Q: What does r2SCAN+SOC give for SnSi5C6 [P3m1, trigonal]?
A: The directionally averaged hole effective mass (harmonic mean) is 0.746 m_e.

Task: estimate the rigid-ion Morse (force field) result for SnGe2O6 [C2/c] (+1% biaxial strain in the (001) plane).
Answer: strain energy 1.735 meV atom⁻¹ and mean in-plane stress σ_∥ (positive = tensile) 1.999 GPa